Relaxed structures from a DFT study of the step HfCl3* → HfCl2* + Cl* (earlier: HfCl4 dissociates at its bond to Cl) on bare monoclinic HfO2(-111)

They can include metastable forms, forms that only their symmetry keeps from distorting, and reference structures, such as a clean host or a free molecule. Many lattices were held, and may come from another functional. Learned potentials proposed many of the starting structures, and made any amorphous part.

A slab (4 Cl, 37 Hf and 72 O atoms), relaxed in r2SCAN+rVV10 with the first 36 atoms held:
113
Lattice="11.8704 0 0 -4.9449 11.0328 0 0 0 22" pbc="T T F"
O 7.925 3.174 4.75
O 2.319 6.852 4.75
O -3.286 10.529 4.75
O 10.59 0.415 5.198
O 4.985 4.093 5.198
O -0.62 7.771 5.198
O 4.385 0.5 5.303
O -1.22 4.177 5.303
O 5.045 7.855 5.303
O 8.164 0.628 5.699
Hf 9.442 2.306 5.654
O 2.559 4.306 5.699
Hf 3.837 5.984 5.654
O -3.046 7.983 5.699
Hf -1.768 9.662 5.654
O 1.771 1.988 5.886
Hf 3.791 2.556 5.91
O 8.036 5.665 5.886
Hf -1.815 6.234 5.91
O 2.431 9.343 5.886
Hf 4.451 9.911 5.91
Hf 6.25 0.095 6.195
Hf 0.579 0.316 6.175
Hf 0.645 3.773 6.195
Hf 6.844 3.994 6.175
Hf 6.91 7.45 6.195
Hf 1.239 7.671 6.175
O 5.826 2.099 6.693
O 0.221 5.776 6.693
O 6.486 9.454 6.693
O -0.571 2.208 6.904
O 5.695 5.886 6.904
O 0.089 9.564 6.904
O 8.513 3.061 7.242
O 2.908 6.738 7.242
O -2.697 10.416 7.242
O 3.738 2.916 7.884
O -1.87 6.568 7.883
O 4.401 10.279 7.869
O 6.628 0.184 8.247
O 7.294 7.522 8.244
O 1.054 3.862 8.256
O 0.235 0.268 8.498
O 6.503 3.955 8.457
O 0.886 7.624 8.48
Hf 5.475 2.055 8.823
Hf -0.114 5.693 8.771
Hf 6.138 9.385 8.796
O 4.202 0.428 8.949
O -1.386 4.102 8.909
O 4.873 7.784 8.908
Hf -0.249 2.257 9.029
Hf 5.976 5.915 9.004
Hf 0.345 9.626 9.006
Hf 8.542 3.537 9.237
Hf 2.941 7.222 9.213
Hf -2.687 10.863 9.249
O 4.027 5.391 9.337
O -1.574 9.008 9.313
O 9.684 1.688 9.374
Hf 8.382 0.122 9.464
Hf 2.825 3.738 9.544
Hf -2.858 7.431 9.5
O 1.833 1.816 9.818
O 8.013 5.511 9.795
O 2.377 9.227 9.766
O 7.241 1.937 10.022
O 1.633 5.627 10.039
O -4.017 9.232 10.038
O 4.559 2.957 10.395
O -1.118 6.515 10.386
O 5.077 10.151 10.377
O -0.077 2.887 10.977
O 5.997 6.373 11.033
O 0.365 10.123 11.072
O -2.386 10.79 11.34
O 8.891 3.645 11.357
O 3.254 7.402 11.362
O 8.036 0.05 11.566
O -3.238 7.337 11.599
O 2.477 3.733 11.672
O 0.163 0.166 11.94
Hf 2.07 9.131 11.885
Hf 7.715 5.408 12.041
Hf 1.538 1.74 12.061
Hf 7.817 2.041 12.135
Hf 1.999 5.769 12.055
Hf -3.667 9.356 12.156
O 6.476 3.655 12.265
Hf -1.148 6.851 12.343
O 0.865 7.542 12.298
Hf 5.181 10.687 12.359
O 3.707 1.586 12.641
Hf -1.036 3.506 12.582
Hf 4.458 3.487 12.57
Hf 5.139 7.128 12.628
O 9.764 1.68 12.663
O 0.174 5.217 12.698
O 6.255 8.886 12.655
Hf -0.761 10.615 12.676
O -1.65 8.785 12.859
O 3.834 5.481 12.957
O -2.313 5.331 13.057
O 3.603 9.266 13.286
O 0.461 2.571 13.461
O 6.602 6.2 13.489
O 1.039 10.066 13.544
O 7.335 1.387 13.95
Cl -2.989 10.817 14.259
Hf 2.653 10.651 14.632
Cl 4.666 3.253 14.928
Cl 5.13 10.952 15.037
Cl 1.909 10.239 16.803

A slab (4 Cl, 37 Hf and 72 O atoms), relaxed in rev-vdW-DF2 with the first 36 atoms held:
113
Lattice="11.8704 0 0 -4.9449 11.0328 0 0 0 22" pbc="T T F"
O 7.925 3.174 4.75
O 2.319 6.852 4.75
O -3.286 10.529 4.75
O 10.59 0.415 5.198
O 4.985 4.093 5.198
O -0.62 7.771 5.198
O 4.385 0.5 5.303
O -1.22 4.177 5.303
O 5.045 7.855 5.303
O 8.164 0.628 5.699
Hf 9.442 2.306 5.654
O 2.559 4.306 5.699
Hf 3.837 5.984 5.654
O -3.046 7.983 5.699
Hf -1.768 9.662 5.654
O 1.771 1.988 5.886
Hf 3.791 2.556 5.91
O 8.036 5.665 5.886
Hf -1.815 6.234 5.91
O 2.431 9.343 5.886
Hf 4.451 9.911 5.91
Hf 6.25 0.095 6.195
Hf 0.579 0.316 6.175
Hf 0.645 3.773 6.195
Hf 6.844 3.994 6.175
Hf 6.91 7.45 6.195
Hf 1.239 7.671 6.175
O 5.826 2.099 6.693
O 0.221 5.776 6.693
O 6.486 9.454 6.693
O -0.571 2.208 6.904
O 5.695 5.886 6.904
O 0.089 9.564 6.904
O 8.513 3.061 7.242
O 2.908 6.738 7.242
O -2.697 10.416 7.242
O 3.733 2.915 7.897
O -1.875 6.567 7.896
O 4.397 10.279 7.881
O 6.631 0.187 8.258
O 1.057 3.864 8.267
O 7.298 7.525 8.255
O 0.233 0.265 8.514
O 6.501 3.952 8.473
O 0.883 7.621 8.497
Hf 5.471 2.054 8.84
Hf -0.117 5.69 8.785
Hf 6.137 9.384 8.809
O -1.392 4.098 8.927
O 4.868 7.781 8.922
O 4.196 0.425 8.964
Hf -0.244 2.261 9.05
Hf 5.978 5.917 9.024
Hf 0.348 9.628 9.024
Hf 2.932 7.214 9.231
Hf 8.534 3.527 9.258
O -1.573 9.002 9.335
Hf -2.694 10.855 9.268
O 9.686 1.683 9.396
O 4.027 5.387 9.355
Hf 8.382 0.116 9.491
Hf -2.86 7.424 9.529
Hf 2.826 3.732 9.575
O 1.828 1.813 9.847
O 8.006 5.507 9.826
O 2.374 9.224 9.793
O 7.235 1.928 10.058
O 1.626 5.619 10.072
O -4.023 9.225 10.072
O 4.558 2.947 10.428
O -1.119 6.503 10.421
O 5.077 10.14 10.409
O -0.083 2.888 11.015
O 5.985 6.371 11.073
O 0.363 10.125 11.107
O 8.888 3.638 11.392
O 3.255 7.397 11.39
O -2.38 10.787 11.373
O 8.034 0.04 11.61
O -3.241 7.331 11.641
O 2.475 3.729 11.717
Hf 2.071 9.126 11.925
O 0.159 0.164 11.977
Hf 1.538 1.735 12.105
Hf 7.705 5.4 12.086
Hf 1.992 5.767 12.098
Hf 7.81 2.032 12.185
Hf -3.665 9.354 12.204
O 6.468 3.648 12.32
O 0.855 7.542 12.338
Hf -1.158 6.843 12.39
Hf 5.174 10.676 12.404
Hf -1.04 3.5 12.635
Hf 4.45 3.489 12.641
O 3.706 1.583 12.703
O 9.761 1.673 12.723
Hf 5.13 7.129 12.683
O 6.259 8.883 12.716
Hf -0.759 10.609 12.726
O 0.172 5.215 12.769
O -1.657 8.778 12.924
O 3.817 5.486 13.031
O -2.325 5.319 13.119
O 3.608 9.243 13.341
O 0.462 2.562 13.52
O 6.594 6.19 13.548
O 1.041 10.056 13.599
O 7.335 1.382 14.015
Cl -2.997 10.82 14.308
Hf 2.658 10.639 14.702
Cl 4.651 3.256 15.002
Cl 5.137 10.94 15.098
Cl 1.897 10.241 16.877

A slab (4 Cl, 37 Hf and 72 O atoms), relaxed in PBEsol with the first 36 atoms held:
113
Lattice="11.8704 0 0 -4.9449 11.0328 0 0 0 22" pbc="T T F"
O 7.925 3.174 4.75
O 2.319 6.852 4.75
O -3.286 10.529 4.75
O 10.59 0.415 5.198
O 4.985 4.093 5.198
O -0.62 7.771 5.198
O 4.385 0.5 5.303
O -1.22 4.177 5.303
O 5.045 7.855 5.303
O 8.164 0.628 5.699
Hf 9.442 2.306 5.654
O 2.559 4.306 5.699
Hf 3.837 5.984 5.654
O -3.046 7.983 5.699
Hf -1.768 9.662 5.654
O 1.771 1.988 5.886
Hf 3.791 2.556 5.91
O 8.036 5.665 5.886
Hf -1.815 6.234 5.91
O 2.431 9.343 5.886
Hf 4.451 9.911 5.91
Hf 6.25 0.095 6.195
Hf 0.579 0.316 6.175
Hf 0.645 3.773 6.195
Hf 6.844 3.994 6.175
Hf 6.91 7.45 6.195
Hf 1.239 7.671 6.175
O 5.826 2.099 6.693
O 0.221 5.776 6.693
O 6.486 9.454 6.693
O -0.571 2.208 6.904
O 5.695 5.886 6.904
O 0.089 9.564 6.904
O 8.513 3.061 7.242
O 2.908 6.738 7.242
O -2.697 10.416 7.242
O 3.736 2.909 7.885
O -1.873 6.561 7.884
O 4.397 10.271 7.87
O 6.625 0.184 8.247
O 7.291 7.523 8.244
O 1.052 3.862 8.254
O 0.235 0.265 8.493
O 6.504 3.952 8.454
O 0.887 7.621 8.478
Hf 5.472 2.049 8.818
Hf -0.118 5.687 8.766
Hf 6.134 9.38 8.792
O -1.388 4.097 8.918
O 4.87 7.779 8.915
O 4.2 0.424 8.953
Hf -0.245 2.257 9.027
Hf 5.978 5.913 9.002
Hf 0.346 9.626 9.007
Hf 8.535 3.529 9.239
Hf 2.934 7.217 9.216
Hf -2.693 10.858 9.249
O 4.027 5.389 9.338
O -1.577 9.006 9.307
O 9.684 1.686 9.367
Hf 8.384 0.122 9.469
Hf -2.859 7.432 9.505
Hf 2.827 3.735 9.551
O 1.828 1.813 9.819
O 8.009 5.506 9.798
O 2.37 9.226 9.772
O 7.241 1.932 10.023
O 1.632 5.621 10.039
O -4.019 9.229 10.04
O 4.556 2.951 10.394
O -1.119 6.519 10.382
O 5.078 10.155 10.375
O -0.079 2.874 10.98
O 5.997 6.368 11.033
O 0.352 10.107 11.077
O -2.39 10.787 11.339
O 8.889 3.638 11.361
O 3.245 7.397 11.367
O 8.033 0.045 11.569
O -3.24 7.333 11.6
O 2.472 3.727 11.675
Hf 2.06 9.123 11.89
O 0.157 0.156 11.956
Hf 7.713 5.396 12.037
Hf 1.533 1.731 12.064
Hf 7.82 2.033 12.141
Hf 1.996 5.767 12.054
Hf -3.671 9.355 12.161
O 6.475 3.647 12.267
Hf -1.156 6.846 12.339
O 0.858 7.535 12.315
Hf 5.168 10.676 12.365
O 3.695 1.583 12.649
Hf -1.036 3.502 12.581
Hf 4.453 3.483 12.574
Hf 5.142 7.115 12.628
O 9.766 1.673 12.669
O 0.169 5.214 12.7
O 6.25 8.878 12.664
Hf -0.772 10.608 12.681
O -1.662 8.781 12.871
O 3.83 5.474 12.96
O -2.315 5.326 13.054
O 3.596 9.264 13.288
O 0.456 2.566 13.466
O 6.599 6.185 13.491
O 1.032 10.065 13.547
O 7.34 1.39 13.959
Cl -2.988 10.824 14.243
Hf 2.653 10.648 14.63
Cl 4.668 3.257 14.921
Cl 5.117 10.942 15.032
Cl 1.933 10.25 16.808
